Calculated properties

Ta diffusion along the coincidence interface of Cu(111) with Si-terminated 3C-SiC(111), matched at 13:9 surface cells, rotated by 13.9°, SiC strained by -1.4% and -1.4%
functional: GGA-PBEsol
remark: the same calculation in r2SCAN missed its lab check; an idealized interface
E(substitutional Ta) − E(most stable Ta state there): 0.00 eV
substitutional tantalum–copper vacancy pair energy relative to the most stable tantalum state there: 1.02 eV

Ta diffusion along the coincidence interface of Ru(0001) with Si-terminated 3C-SiC(111), matched at 4:3 surface cells, rotated by 30°, SiC strained by 1.4% and 1.4%
functional: RPBE
remark: the same calculation in r2SCAN missed its lab check; an idealized interface
E(substitutional Ta) − E(most stable Ta state there): 0.00 eV
substitutional tantalum–ruthenium vacancy pair energy relative to the most stable tantalum state there: 1.94 eV